{"formula": "CZSiS (Cu₂ZnSiS₄)", "sg": "Pmn2₁, orthorhombic", "case": "temperature: 300, bands: hse06, carriers: holes, doping: 19", "xc": "r²SCAN's bands fitted to HSE06's (with spin-orbit coupling)", "band gap of the bands used, in HSE06 with spin-orbit coupling [eV]": 2.64}
{"formula": "molybdenum boron carbide (Mo₂BC)", "sg": "Cmcm, orthorhombic", "xc": "time-dependent r²SCAN", "main peak of electron energy loss by TDDFT [eV]": 26.7}
{"formula": "Y₂O₂IBr", "sg": "R3m, rhombohedral", "case": "temperature: 300", "xc": "Boltzmann equation in r²SCAN+rVV10", "mean lattice thermal conductivity at 300 K by the Boltzmann equation in r2SCAN [W/(m K)]": 8.84, "lattice thermal conductivity in its worst direction at 300 K by the Boltzmann equation in r2SCAN [W/(m K)]": 1.15, "ratio of the lattice thermal conductivity in r2SCAN with dispersion forces at 300 K in the best direction to that in the worst": 11.1, "mean width of the phonons, as a share of their frequency, in r2SCAN with dispersion forces at 300 K [%]": 1.3, "share of the lattice thermal conductivity that is tunnelling between modes at 300 K by the Boltzmann equation in r2SCAN [%]": 1}
{"formula": "GdThRu₆B₄", "sg": "Pmmm, orthorhombic", "xc": "DFT-r2SCAN", "density [g/cm³]": 10.78, "energy above competing phases [meV/atom]": 22, "cohesive energy [eV/atom]": 6.55, "states at Fermi level [per eV per atom]": 0.65}
{"formula": "Tl₃NbTe₄", "sg": "I-43m, cubic", "xc": "r²SCAN+rVV10", "formation energy [eV/atom]": -0.4}
{"formula": "Na₂Li₄Br₃Cl₃", "sg": "P4mm, tetragonal", "xc": "r²SCAN, of the electrons alone, at long wavelengths", "refractive index": 1.679, "birefringence": 0.016}
{"formula": "MgRhCuSn", "sg": "F-43m, cubic", "xc": "r²SCAN+rVV10", "volume [Å³/atom]": 16}
{"formula": "AlNbO3", "sg": "P-6m2", "case": "temperature: 300, grain: 20", "xc": "DFT-r2SCAN", "lattice thermal conductivity in its best direction at 300 K by the Boltzmann equation in r2SCAN [W/(m K)]": 55.36, "lattice thermal conductivity in its worst direction at 300 K by the Boltzmann equation in r2SCAN [W/(m K)]": 24.63, "ratio of the best direction's lattice thermal conductivity to the worst's at 300 K by the Boltzmann equation in r2SCAN": 2.25, "mean lattice thermal conductivity with one isotope of each element at 300 K by the Boltzmann equation in r2SCAN [W/(m K)]": 45.17, "mean width of the phonons, as a share of their frequency, at 300 K by the Boltzmann equation in r2SCAN [%]": 1.1, "free path beyond which half of the heat is carried at 300 K by the Boltzmann equation in r2SCAN [nm]": 59.9}
{"formula": "caesium hexafluorogermanate (Cs₂GeF₆)", "sg": "Fm-3m, cubic", "xc": "the Bethe-Salpeter equation (on r²SCAN's bands)", "binding energy of the lowest singlet exciton by the Bethe-Salpeter equation [eV]": 2.697, "height of the first bright exciton above the lowest singlet [meV]": 767, "separation of the lowest singlet from the first that isn't dark [meV]": 767, "total oscillator strength of the first bright exciton [per nm³]": 4.95, "best-polarised oscillator strength of the first bright exciton [per nm³]": 5.0, "height of the lowest singlet exciton above the lowest triplet [meV]": 375.3}
{"formula": "BaBiO3", "sg": "Pm-3m", "xc": "DFT-r2SCAN", "density [g/cm³]": 7.85, "energy above competing phases [meV/atom]": 27, "cohesive energy [eV/atom]": 4.54, "states at Fermi level [per eV per atom]": 0.16, "lab value": "BaBiO3 (orthorhombic): density = 7.88 g/cm³"}
{"formula": "Ta₆GaSn", "sg": "Pm-3, cubic", "xc": "DFT-r2SCAN", "magnetic moment [μB/atom]": 0.0}
{"formula": "mercurous perrhenate (HgReO₄)", "sg": "P-1, triclinic", "xc": "r²SCAN+rVV10", "formation energy [eV/atom]": -1.4}